Relaxed structures from a DFT study of the step SiH3(NiPr2) → SiH3* + NiPr2* on bare Ru(0001)

They can include metastable forms, forms that only their symmetry keeps from distorting, and reference structures, such as a clean host or a free molecule. Many lattices were held, and may come from another functional. Learned potentials proposed many of the starting structures, and made any amorphous part.

A slab (6 C, 17 H, 1 N, 64 Ru and 1 Si atoms), relaxed in r2SCAN+rVV10 with the first 32 atoms held:
89
Lattice="10.788 0 0 -5.394 9.3427 0 0 0 21" pbc="T T F"
Ru 0 1.557 4.75
Ru 2.697 1.557 4.75
Ru 5.394 1.557 4.75
Ru 8.091 1.557 4.75
Ru -1.348 3.893 4.75
Ru 1.349 3.893 4.75
Ru 4.046 3.893 4.75
Ru 6.743 3.893 4.75
Ru -2.697 6.229 4.75
Ru 0 6.229 4.75
Ru 2.697 6.229 4.75
Ru 5.394 6.229 4.75
Ru -4.045 8.564 4.75
Ru -1.348 8.564 4.75
Ru 1.349 8.564 4.75
Ru 4.046 8.564 4.75
Ru 1.349 0.779 6.876
Ru 4.045 0.779 6.876
Ru 6.743 0.779 6.876
Ru 9.44 0.779 6.876
Ru 0 3.114 6.876
Ru 2.697 3.114 6.876
Ru 5.394 3.114 6.876
Ru 8.091 3.114 6.876
Ru -1.348 5.45 6.876
Ru 1.349 5.45 6.876
Ru 4.046 5.45 6.876
Ru 6.743 5.45 6.876
Ru -2.697 7.786 6.876
Ru 0 7.786 6.876
Ru 2.697 7.786 6.876
Ru 5.394 7.786 6.876
Ru 2.713 1.543 9.011
Ru 5.405 1.544 8.997
Ru 0.008 1.556 9.008
Ru 8.096 1.554 9.013
Ru -1.334 3.878 8.987
Ru 1.357 3.907 9.008
Ru 4.058 3.886 8.993
Ru 6.759 3.89 8.997
Ru -2.696 6.222 8.987
Ru 0.024 6.215 8.993
Ru 2.689 6.214 9.009
Ru 5.415 6.222 9.011
Ru -4.054 8.569 8.952
Ru -1.343 8.567 8.987
Ru 1.369 8.559 8.987
Ru 4.05 8.558 9.008
Ru 1.35 0.759 11.032
Ru 6.758 0.801 11.047
Ru 0.013 3.077 11.05
Ru 2.723 3.075 11.035
Ru 5.427 3.095 11.042
Ru 8.08 3.09 11.047
Ru 4.092 5.447 11.036
Ru 5.412 7.795 11.032
Ru 4.056 0.797 11.052
Ru 9.448 0.773 11.052
Ru -1.357 5.401 11.107
Ru 6.733 5.432 11.051
Ru -2.74 7.81 11.063
Ru 0.039 7.817 11.108
Ru 2.735 7.794 11.05
Ru 1.395 5.421 11.204
H -1.313 5.311 12.812
Si -1.46 7.073 12.841
H 0.141 7.822 12.813
H 0.497 3.573 13.138
H 2.532 7.115 13.147
N 1.643 5.27 13.172
H 4.34 5.303 13.321
H 2.965 2.921 13.353
C 1.169 4.072 13.877
C 2.449 6.275 13.877
C 2.262 3.053 14.196
C 3.884 5.841 14.173
H -1.502 7.096 14.328
H 1.811 2.078 14.403
H 4.505 6.72 14.373
H -0.452 5.075 14.95
H 3.942 5.17 15.034
H 0.78 7.158 14.979
H 2.858 3.351 15.063
C 0.285 4.288 15.109
C 1.833 6.913 15.125
H -0.252 3.355 15.302
H 2.373 7.842 15.328
H 0.868 4.523 16.001
H 1.929 6.276 16.005

A slab (6 C, 17 H, 1 N, 64 Ru and 1 Si atoms), relaxed in rev-vdW-DF2 with the first 32 atoms held:
89
Lattice="10.788 0 0 -5.394 9.3427 0 0 0 21" pbc="T T F"
Ru 0 1.557 4.75
Ru 2.697 1.557 4.75
Ru 5.394 1.557 4.75
Ru 8.091 1.557 4.75
Ru -1.348 3.893 4.75
Ru 1.349 3.893 4.75
Ru 4.046 3.893 4.75
Ru 6.743 3.893 4.75
Ru -2.697 6.229 4.75
Ru 0 6.229 4.75
Ru 2.697 6.229 4.75
Ru 5.394 6.229 4.75
Ru -4.045 8.564 4.75
Ru -1.348 8.564 4.75
Ru 1.349 8.564 4.75
Ru 4.046 8.564 4.75
Ru 1.349 0.779 6.876
Ru 4.045 0.779 6.876
Ru 6.743 0.779 6.876
Ru 9.44 0.779 6.876
Ru 0 3.114 6.876
Ru 2.697 3.114 6.876
Ru 5.394 3.114 6.876
Ru 8.091 3.114 6.876
Ru -1.348 5.45 6.876
Ru 1.349 5.45 6.876
Ru 4.046 5.45 6.876
Ru 6.743 5.45 6.876
Ru -2.697 7.786 6.876
Ru 0 7.786 6.876
Ru 2.697 7.786 6.876
Ru 5.394 7.786 6.876
Ru 2.711 1.544 9.016
Ru 5.403 1.545 9.002
Ru 0.007 1.557 9.013
Ru 8.095 1.555 9.017
Ru -1.335 3.879 8.994
Ru 1.357 3.907 9.015
Ru 4.057 3.886 8.998
Ru 6.758 3.891 9.001
Ru -2.697 6.223 8.994
Ru 0.023 6.215 9.003
Ru 2.688 6.214 9.015
Ru 5.413 6.222 9.016
Ru -4.057 8.571 8.957
Ru -1.343 8.567 8.994
Ru 1.367 8.559 8.994
Ru 4.049 8.557 9.013
Ru 1.348 0.762 11.049
Ru 5.408 7.795 11.048
Ru 4.056 0.798 11.067
Ru 6.757 0.798 11.063
Ru 9.446 0.774 11.069
Ru 0.011 3.078 11.065
Ru 2.724 3.076 11.051
Ru 5.423 3.097 11.058
Ru 8.081 3.092 11.064
Ru -1.356 5.402 11.118
Ru 4.092 5.445 11.051
Ru 6.732 5.431 11.067
Ru -2.742 7.812 11.072
Ru 0.039 7.815 11.119
Ru 2.733 7.794 11.065
Ru 1.394 5.422 11.225
H -1.31 5.308 12.832
H 0.146 7.82 12.833
Si -1.475 7.081 12.87
H 0.493 3.564 13.157
N 1.643 5.273 13.199
H 2.538 7.127 13.166
H 4.351 5.324 13.349
H 2.956 2.904 13.382
C 1.163 4.07 13.908
C 2.448 6.285 13.909
C 2.257 3.05 14.237
C 3.885 5.851 14.214
H 4.506 6.736 14.431
H -1.516 7.104 14.368
H 1.8 2.071 14.458
H -0.483 5.075 14.966
H 0.766 7.19 14.998
H 2.865 3.356 15.104
C 0.265 4.288 15.135
H 3.94 5.163 15.073
C 1.823 6.934 15.153
H -0.274 3.346 15.331
H 2.372 7.868 15.358
H 0.842 4.533 16.039
H 1.909 6.296 16.045

A slab (6 C, 17 H, 1 N, 64 Ru and 1 Si atoms), relaxed in PBEsol with the first 32 atoms held:
89
Lattice="10.788 0 0 -5.394 9.3427 0 0 0 21" pbc="T T F"
Ru 0 1.557 4.75
Ru 2.697 1.557 4.75
Ru 5.394 1.557 4.75
Ru 8.091 1.557 4.75
Ru -1.348 3.893 4.75
Ru 1.349 3.893 4.75
Ru 4.046 3.893 4.75
Ru 6.743 3.893 4.75
Ru -2.697 6.229 4.75
Ru 0 6.229 4.75
Ru 2.697 6.229 4.75
Ru 5.394 6.229 4.75
Ru -4.045 8.564 4.75
Ru -1.348 8.564 4.75
Ru 1.349 8.564 4.75
Ru 4.046 8.564 4.75
Ru 1.349 0.779 6.876
Ru 4.045 0.779 6.876
Ru 6.743 0.779 6.876
Ru 9.44 0.779 6.876
Ru 0 3.114 6.876
Ru 2.697 3.114 6.876
Ru 5.394 3.114 6.876
Ru 8.091 3.114 6.876
Ru -1.348 5.45 6.876
Ru 1.349 5.45 6.876
Ru 4.046 5.45 6.876
Ru 6.743 5.45 6.876
Ru -2.697 7.786 6.876
Ru 0 7.786 6.876
Ru 2.697 7.786 6.876
Ru 5.394 7.786 6.876
Ru -4.054 8.569 8.937
Ru 2.713 1.544 8.992
Ru 5.404 1.544 8.978
Ru 0.008 1.557 8.989
Ru 8.096 1.554 8.991
Ru -1.334 3.877 8.969
Ru 1.358 3.906 8.991
Ru 4.058 3.886 8.978
Ru 6.759 3.89 8.978
Ru -2.698 6.222 8.968
Ru 0.023 6.216 8.975
Ru 2.691 6.214 8.991
Ru 5.414 6.222 8.992
Ru -1.343 8.568 8.968
Ru 1.37 8.56 8.969
Ru 4.05 8.557 8.988
Ru 1.348 0.761 10.998
Ru 4.057 0.798 11.018
Ru 6.758 0.801 11.012
Ru 9.447 0.774 11.016
Ru 0.013 3.077 11.019
Ru 2.725 3.072 11.008
Ru 5.426 3.095 11.007
Ru 8.08 3.09 11.012
Ru 4.096 5.447 11.009
Ru 6.733 5.43 11.017
Ru -2.739 7.81 11.023
Ru 2.735 7.794 11.019
Ru 5.409 7.796 10.998
Ru -1.359 5.402 11.064
Ru 1.393 5.423 11.15
Ru 0.037 7.819 11.065
H -1.316 5.271 12.759
Si -1.452 7.068 12.793
H 0.176 7.843 12.759
H 0.462 3.587 13.052
N 1.631 5.279 13.105
H 2.505 7.14 13.06
H 2.909 2.891 13.247
H 4.338 5.359 13.212
C 1.147 4.088 13.808
C 2.427 6.288 13.807
C 2.227 3.063 14.12
C 3.861 5.865 14.093
H 4.479 6.748 14.33
H -1.46 7.073 14.297
H 1.769 2.091 14.368
H -0.486 5.104 14.86
H 3.928 5.15 14.931
H 0.746 7.178 14.895
H 2.869 3.377 14.961
C 0.26 4.312 15.032
C 1.807 6.925 15.049
H -0.281 3.374 15.239
H 2.352 7.859 15.265
H 0.843 4.564 15.932
H 1.892 6.279 15.938
